Ru5Si3 in Pbam, #55 (relaxed using the r2SCAN functional, c the shortest axis and b the longest) was studied in r2SCAN + Boltzmann transport with a constant mean free path (remark: not checked against measurements), where its three-axis average of the transverse orbital MR at a field-mean free path product of 100 T nm equals 2.2 %, its three-axis average of the transverse orbital MR at a field-mean free path product of 1000 T nm equals 43 %, its longitudinal orbital magnetoresistance Δρ/ρ at Bℓ = 100 T nm, averaged over three axes equals 0.92 % and its longitudinal orbital magnetoresistance Δρ/ρ at Bℓ = 1000 T nm, averaged over three axes equals 17 %.
Within r2SCAN + Boltzmann transport with a constant mean free path, CuZr in P21/m, #11 (r2SCAN-optimized geometry with lattice parameters a < b < c) (remark: not checked against measurements; the lattice has imaginary phonons at 295 K in one or more functionals) is found to have a three-axis average of the transverse orbital MR at a field-mean free path product of 100 T nm of 1.3 %, a three-axis average of the transverse orbital MR at a field-mean free path product of 1000 T nm of 35 %, a longitudinal orbital magnetoresistance Δρ/ρ at Bℓ = 100 T nm, averaged over three axes of 0.55 % and a longitudinal orbital magnetoresistance Δρ/ρ at Bℓ = 1000 T nm, averaged over three axes of 12 %.
Within LAK + Boltzmann transport with a constant mean free path, Ni9Ti2Zr in R-3m, #166 (geometry optimized at the r²SCAN level) (remark: not checked against measurements) is found to have a three-axis average of the transverse orbital MR at a field-mean free path product of 100 T nm of 1.2 %, a three-axis average of the transverse orbital MR at a field-mean free path product of 1000 T nm of 48 %, a longitudinal orbital magnetoresistance Δρ/ρ at Bℓ = 100 T nm, averaged over three axes of 0.48 % and a longitudinal orbital magnetoresistance Δρ/ρ at Bℓ = 1000 T nm, averaged over three axes of 12 %.
Fe2P-type palladium silicide (geometry optimized at the r²SCAN level) was studied in LAK + Boltzmann transport with a constant mean free path (remark: not checked against measurements), where its three-axis average of the transverse orbital MR at a field-mean free path product of 100 T nm equals 1.9 %, its three-axis average of the transverse orbital MR at a field-mean free path product of 1000 T nm equals 50 %, its longitudinal orbital magnetoresistance Δρ/ρ at Bℓ = 100 T nm, averaged over three axes equals 0.54 % and its longitudinal orbital magnetoresistance Δρ/ρ at Bℓ = 1000 T nm, averaged over three axes equals 12 %.
Within HSE06 + Boltzmann transport with a constant mean free path, Ga5NiLu3 in P-62m, #189 (geometry optimized at the r²SCAN level) (remark: not checked against measurements) is found to have a three-axis average of the transverse orbital MR at a field-mean free path product of 100 T nm of 2.5 %, a three-axis average of the transverse orbital MR at a field-mean free path product of 1000 T nm of 72 %, a longitudinal orbital magnetoresistance Δρ/ρ at Bℓ = 100 T nm, averaged over three axes of 1.0 % and a longitudinal orbital magnetoresistance Δρ/ρ at Bℓ = 1000 T nm, averaged over three axes of 19 %.
CuScSi in P-62m, #189 (geometry optimized at the r²SCAN level) was studied in HSE06 + Boltzmann transport with a constant mean free path (remark: not checked against measurements), where its three-axis average of the transverse orbital MR at a field-mean free path product of 100 T nm equals 1.1 %, its three-axis average of the transverse orbital MR at a field-mean free path product of 1000 T nm equals 56 %, its longitudinal orbital magnetoresistance Δρ/ρ at Bℓ = 100 T nm, averaged over three axes equals 0.36 % and its longitudinal orbital magnetoresistance Δρ/ρ at Bℓ = 1000 T nm, averaged over three axes equals 10 %.
silver monoxide in P42/mmc, #131 (geometry optimized at the r²SCAN level) was studied in LAK + Boltzmann transport with a constant mean free path (remark: not checked against measurements), where its three-axis average of the transverse orbital MR at a field-mean free path product of 100 T nm equals 0.72 %, its three-axis average of the transverse orbital MR at a field-mean free path product of 1000 T nm equals 24 %, its longitudinal orbital magnetoresistance Δρ/ρ at Bℓ = 100 T nm, averaged over three axes equals 0.23 % and its longitudinal orbital magnetoresistance Δρ/ρ at Bℓ = 1000 T nm, averaged over three axes equals 7.7 %.
Within r2SCAN with spin–orbit coupling + Boltzmann transport with a constant mean free path, KNb4O6 in P4/mmm (r2SCAN structure) (remark: not checked against measurements) is found to have a three-axis average of the transverse orbital MR at a field-mean free path product of 100 T nm of 0.48 %, a three-axis average of the transverse orbital MR at a field-mean free path product of 1000 T nm of 22 %, a longitudinal orbital magnetoresistance Δρ/ρ at Bℓ = 100 T nm, averaged over three axes of 0.11 % and a longitudinal orbital magnetoresistance Δρ/ρ at Bℓ = 1000 T nm, averaged over three axes of 4.3 %.
Within HSE06 + Boltzmann transport with a constant mean free path, titanium diphosphide in Pnma, #62 (relaxed using the r2SCAN functional, b the shortest axis and c the longest) (remark: not checked against measurements) is found to have a three-axis average of the transverse orbital MR at a field-mean free path product of 100 T nm of 2.6 %, a three-axis average of the transverse orbital MR at a field-mean free path product of 1000 T nm of 61 %, a longitudinal orbital magnetoresistance Δρ/ρ at Bℓ = 100 T nm, averaged over three axes of 1.0 % and a longitudinal orbital magnetoresistance Δρ/ρ at Bℓ = 1000 T nm, averaged over three axes of 14 %.
B2 AgMg in Pm-3m, #221 (geometry optimized at the r²SCAN level) was studied in HSE06 + Boltzmann transport with a constant mean free path (remark: not checked against measurements), where its three-axis average of the transverse orbital MR at a field-mean free path product of 100 T nm equals 0.46 %, its three-axis average of the transverse orbital MR at a field-mean free path product of 1000 T nm equals 16 %, its longitudinal orbital magnetoresistance Δρ/ρ at Bℓ = 100 T nm, averaged over three axes equals 0.18 % and its longitudinal orbital magnetoresistance Δρ/ρ at Bℓ = 1000 T nm, averaged over three axes equals 6.6 %.
Within PBEsol + Boltzmann transport with a constant mean free path, CrB-type ZrAl in Cmcm (r2SCAN structure, axes a < c < b) (remark: not checked against measurements) is found to have a three-axis average of the transverse orbital MR at a field-mean free path product of 100 T nm of 0.86 %, a three-axis average of the transverse orbital MR at a field-mean free path product of 1000 T nm of 27 %, a longitudinal orbital magnetoresistance Δρ/ρ at Bℓ = 100 T nm, averaged over three axes of 0.47 % and a longitudinal orbital magnetoresistance Δρ/ρ at Bℓ = 1000 T nm, averaged over three axes of 10 %.
Within r2SCAN with spin–orbit coupling + Boltzmann transport with a constant mean free path, In4Ni2Lu5 in Pbam, #55 (relaxed using the r2SCAN functional, c the shortest axis and b the longest) (remark: not checked against measurements) is found to have a three-axis average of the transverse orbital MR at a field-mean free path product of 100 T nm of 3.6 %, a three-axis average of the transverse orbital MR at a field-mean free path product of 1000 T nm of 74 %, a longitudinal orbital magnetoresistance Δρ/ρ at Bℓ = 100 T nm, averaged over three axes of 0.91 % and a longitudinal orbital magnetoresistance Δρ/ρ at Bℓ = 1000 T nm, averaged over three axes of 11 %.
Within LAK + Boltzmann transport with a constant mean free path, Pd3NaO4 in Pm-3n, #223 (geometry optimized at the r²SCAN level) (remark: not checked against measurements) is found to have a three-axis average of the transverse orbital MR at a field-mean free path product of 100 T nm of 1.1 %, a three-axis average of the transverse orbital MR at a field-mean free path product of 1000 T nm of 32 %, a longitudinal orbital magnetoresistance Δρ/ρ at Bℓ = 100 T nm, averaged over three axes of 0.27 % and a longitudinal orbital magnetoresistance Δρ/ρ at Bℓ = 1000 T nm, averaged over three axes of 3.9 %.
Within PBEsol + Boltzmann transport with a constant mean free path, barium monosilicide in Cmcm, #63 (relaxed using the r2SCAN functional, c the shortest axis and b the longest) (remark: not checked against measurements) is found to have a three-axis average of the transverse orbital MR at a field-mean free path product of 100 T nm of 1.9 %, a three-axis average of the transverse orbital MR at a field-mean free path product of 1000 T nm of 84 %, a longitudinal orbital magnetoresistance Δρ/ρ at Bℓ = 100 T nm, averaged over three axes of 0.36 % and a longitudinal orbital magnetoresistance Δρ/ρ at Bℓ = 1000 T nm, averaged over three axes of 5.4 %.
BaAg2 in P6/mmm (r2SCAN structure) was studied in HSE06 + Boltzmann transport with a constant mean free path (remark: not checked against measurements), where its three-axis average of the transverse orbital MR at a field-mean free path product of 100 T nm equals 1.2 %, its three-axis average of the transverse orbital MR at a field-mean free path product of 1000 T nm equals 43 %, its longitudinal orbital magnetoresistance Δρ/ρ at Bℓ = 100 T nm, averaged over three axes equals 0.76 % and its longitudinal orbital magnetoresistance Δρ/ρ at Bℓ = 1000 T nm, averaged over three axes equals 13 %.
A15 Nb3Os in Pm-3n (r2SCAN structure) was studied in LAK + Boltzmann transport with a constant mean free path (remark: not checked against measurements), where its three-axis average of the transverse orbital MR at a field-mean free path product of 100 T nm equals 1.3 %, its three-axis average of the transverse orbital MR at a field-mean free path product of 1000 T nm equals 49 %, its longitudinal orbital magnetoresistance Δρ/ρ at Bℓ = 100 T nm, averaged over three axes equals 0.73 % and its longitudinal orbital magnetoresistance Δρ/ρ at Bℓ = 1000 T nm, averaged over three axes equals 15 %.
SnNiSc in Pnma, #62 (relaxed using the r2SCAN functional, b the shortest axis and c the longest) was studied in HSE06 + Boltzmann transport with a constant mean free path (remark: not checked against measurements), where its three-axis average of the transverse orbital MR at a field-mean free path product of 100 T nm equals 1.9 %, its three-axis average of the transverse orbital MR at a field-mean free path product of 1000 T nm equals 38 %, its longitudinal orbital magnetoresistance Δρ/ρ at Bℓ = 100 T nm, averaged over three axes equals 1.1 % and its longitudinal orbital magnetoresistance Δρ/ρ at Bℓ = 1000 T nm, averaged over three axes equals 19 %.
Within r2SCAN + Boltzmann transport with a constant mean free path, klockmannite copper monoselenide in P63/mmc, #194 (geometry optimized at the r²SCAN level) (remark: not checked against measurements) is found to have a three-axis average of the transverse orbital MR at a field-mean free path product of 100 T nm of 0.91 %, a three-axis average of the transverse orbital MR at a field-mean free path product of 1000 T nm of 31 %, a longitudinal orbital magnetoresistance Δρ/ρ at Bℓ = 100 T nm, averaged over three axes of 0.35 % and a longitudinal orbital magnetoresistance Δρ/ρ at Bℓ = 1000 T nm, averaged over three axes of 4.2 %.
half-Heusler NiMgSb in F-43m, #216 (geometry optimized at the r²SCAN level) was studied in PBEsol + Boltzmann transport with a constant mean free path (remark: not checked against measurements), where its three-axis average of the transverse orbital MR at a field-mean free path product of 100 T nm equals 0.68 %, its three-axis average of the transverse orbital MR at a field-mean free path product of 1000 T nm equals 20 %, its longitudinal orbital magnetoresistance Δρ/ρ at Bℓ = 100 T nm, averaged over three axes equals 0.76 % and its longitudinal orbital magnetoresistance Δρ/ρ at Bℓ = 1000 T nm, averaged over three axes equals 18 %.
Within HSE06 + Boltzmann transport with a constant mean free path, CsCl-type CdSc (geometry optimized at the r²SCAN level) (remark: not checked against measurements) is found to have a three-axis average of the transverse orbital MR at a field-mean free path product of 100 T nm of 0.83 %, a three-axis average of the transverse orbital MR at a field-mean free path product of 1000 T nm of 20 %, a longitudinal orbital magnetoresistance Δρ/ρ at Bℓ = 100 T nm, averaged over three axes of 0.14 % and a longitudinal orbital magnetoresistance Δρ/ρ at Bℓ = 1000 T nm, averaged over three axes of 2.2 %.
FeB-type PtY (r2SCAN-optimized geometry with lattice parameters b < c < a) was studied in r2SCAN + Boltzmann transport with a constant mean free path (remark: not checked against measurements), where its three-axis average of the transverse orbital MR at a field-mean free path product of 100 T nm equals 1.8 %, its three-axis average of the transverse orbital MR at a field-mean free path product of 1000 T nm equals 53 %, its longitudinal orbital magnetoresistance Δρ/ρ at Bℓ = 100 T nm, averaged over three axes equals 1.1 % and its longitudinal orbital magnetoresistance Δρ/ρ at Bℓ = 1000 T nm, averaged over three axes equals 22 %.
Co2YB2 in I4/mmm, #139 (geometry optimized at the r²SCAN level) was studied in r2SCAN with spin–orbit coupling + Boltzmann transport with a constant mean free path (remark: not checked against measurements), where its three-axis average of the transverse orbital MR at a field-mean free path product of 100 T nm equals 0.32 %, its three-axis average of the transverse orbital MR at a field-mean free path product of 1000 T nm equals 13 %, its longitudinal orbital magnetoresistance Δρ/ρ at Bℓ = 100 T nm, averaged over three axes equals 0.086 % and its longitudinal orbital magnetoresistance Δρ/ρ at Bℓ = 1000 T nm, averaged over three axes equals 2.6 %.
GaPt5P in P4/mmm, #123 (geometry optimized at the r²SCAN level) was studied in HSE06 + Boltzmann transport with a constant mean free path (remark: not checked against measurements; the lattice has imaginary phonons at 295 K in one or more functionals), where its three-axis average of the transverse orbital MR at a field-mean free path product of 100 T nm equals 1.3 %, its three-axis average of the transverse orbital MR at a field-mean free path product of 1000 T nm equals 45 %, its longitudinal orbital magnetoresistance Δρ/ρ at Bℓ = 100 T nm, averaged over three axes equals 0.34 % and its longitudinal orbital magnetoresistance Δρ/ρ at Bℓ = 1000 T nm, averaged over three axes equals 8.8 %.
Heusler GaVNi2 (geometry optimized at the r²SCAN level) was studied in r2SCAN + Boltzmann transport with a constant mean free path (remark: not checked against measurements; the lattice has imaginary phonons at 295 K in one or more functionals), where its three-axis average of the transverse orbital MR at a field-mean free path product of 100 T nm equals 0.50 %, its three-axis average of the transverse orbital MR at a field-mean free path product of 1000 T nm equals 30 %, its longitudinal orbital magnetoresistance Δρ/ρ at Bℓ = 100 T nm, averaged over three axes equals 0.19 % and its longitudinal orbital magnetoresistance Δρ/ρ at Bℓ = 1000 T nm, averaged over three axes equals 3.7 %.
Within HSE06 + Boltzmann transport with a constant mean free path, Heusler SnNbNi2 (geometry optimized at the r²SCAN level) (remark: not checked against measurements; the lattice has imaginary phonons at 295 K in one or more functionals) is found to have a three-axis average of the transverse orbital MR at a field-mean free path product of 100 T nm of 0.17 %, a three-axis average of the transverse orbital MR at a field-mean free path product of 1000 T nm of 8.9 %, a longitudinal orbital magnetoresistance Δρ/ρ at Bℓ = 100 T nm, averaged over three axes of 0.23 % and a longitudinal orbital magnetoresistance Δρ/ρ at Bℓ = 1000 T nm, averaged over three axes of 12 %.
Within r2SCAN + Boltzmann transport with a constant mean free path, α-pentatantalum trisilicide (geometry optimized at the r²SCAN level) (remark: not checked against measurements) is found to have a three-axis average of the transverse orbital MR at a field-mean free path product of 100 T nm of 3.6 %, a three-axis average of the transverse orbital MR at a field-mean free path product of 1000 T nm of 65 %, a longitudinal orbital magnetoresistance Δρ/ρ at Bℓ = 100 T nm, averaged over three axes of 2.0 % and a longitudinal orbital magnetoresistance Δρ/ρ at Bℓ = 1000 T nm, averaged over three axes of 28 %.
Within r2SCAN with spin–orbit coupling + Boltzmann transport with a constant mean free path, Ga12PtY4 in Im-3m, #229 (geometry optimized at the r²SCAN level) (remark: not checked against measurements) is found to have a three-axis average of the transverse orbital MR at a field-mean free path product of 100 T nm of 7.8 %, a three-axis average of the transverse orbital MR at a field-mean free path product of 1000 T nm of 210 %, a longitudinal orbital magnetoresistance Δρ/ρ at Bℓ = 100 T nm, averaged over three axes of 4.7 % and a longitudinal orbital magnetoresistance Δρ/ρ at Bℓ = 1000 T nm, averaged over three axes of 33 %.
Within HSE06 + Boltzmann transport with a constant mean free path, body-centered cubic rubidium (geometry optimized at the r²SCAN level) (remark: not checked against measurements) is found to have a three-axis average of the transverse orbital MR at a field-mean free path product of 100 T nm of 0.00 %, a three-axis average of the transverse orbital MR at a field-mean free path product of 1000 T nm of 0.022 %, a longitudinal orbital magnetoresistance Δρ/ρ at Bℓ = 100 T nm, averaged over three axes of 0.00 % and a longitudinal orbital magnetoresistance Δρ/ρ at Bℓ = 1000 T nm, averaged over three axes of 0.014 %.
Within r2SCAN with spin–orbit coupling + Boltzmann transport with a constant mean free path, diplatinum silicide in I4/mmm, #139 (geometry optimized at the r²SCAN level) (remark: not checked against measurements) is found to have a three-axis average of the transverse orbital MR at a field-mean free path product of 100 T nm of 0.61 %, a three-axis average of the transverse orbital MR at a field-mean free path product of 1000 T nm of 20 %, a longitudinal orbital magnetoresistance Δρ/ρ at Bℓ = 100 T nm, averaged over three axes of 0.23 % and a longitudinal orbital magnetoresistance Δρ/ρ at Bℓ = 1000 T nm, averaged over three axes of 9.7 %.
Ni7Hf3 in P-1, #2 (r2SCAN-optimized geometry with lattice parameters a < b < c) was studied in HSE06 + Boltzmann transport with a constant mean free path (remark: not checked against measurements), where its three-axis average of the transverse orbital MR at a field-mean free path product of 100 T nm equals 3.2 %, its three-axis average of the transverse orbital MR at a field-mean free path product of 1000 T nm equals 73 %, its longitudinal orbital magnetoresistance Δρ/ρ at Bℓ = 100 T nm, averaged over three axes equals 1.8 % and its longitudinal orbital magnetoresistance Δρ/ρ at Bℓ = 1000 T nm, averaged over three axes equals 35 %.
Within LAK + Boltzmann transport with a constant mean free path, Ir4YB4 in P42/n, #86 (geometry optimized at the r²SCAN level) (remark: not checked against measurements) is found to have a three-axis average of the transverse orbital MR at a field-mean free path product of 100 T nm of 2.6 %, a three-axis average of the transverse orbital MR at a field-mean free path product of 1000 T nm of 59 %, a longitudinal orbital magnetoresistance Δρ/ρ at Bℓ = 100 T nm, averaged over three axes of 1.2 % and a longitudinal orbital magnetoresistance Δρ/ρ at Bℓ = 1000 T nm, averaged over three axes of 32 %.
NiHfSi in Pnma, #62 (relaxed using the r2SCAN functional, b the shortest axis and c the longest) was studied in PBEsol + Boltzmann transport with a constant mean free path (remark: not checked against measurements), where its three-axis average of the transverse orbital MR at a field-mean free path product of 100 T nm equals 4.0 %, its three-axis average of the transverse orbital MR at a field-mean free path product of 1000 T nm equals 120 %, its longitudinal orbital magnetoresistance Δρ/ρ at Bℓ = 100 T nm, averaged over three axes equals 1.4 % and its longitudinal orbital magnetoresistance Δρ/ρ at Bℓ = 1000 T nm, averaged over three axes equals 17 %.